* (10-10) HfTi2C3 surface (space group P-3m1, No. 164), film 8.2 angstroms in thickness: DFT (PBE) vacuum work function 4.04 eV
* (11-20) EuGe2-type CaSi2 surface (space group P-3m1, No. 164), film 15.5 angstroms in thickness: PBE+D4 vacuum work function 4.14 eV
* (010) MnFe3 surface (space group C2/m, No. 12), film 4.8 angstroms in thickness: DFT (LDA) (remark: doubtful) vacuum work function 4.86 eV
* (101) YB2C2 surface (space group P4/mbm, No. 127), film 8.8 angstroms in thickness: DFT (PBEsol) vacuum work function 3.51 eV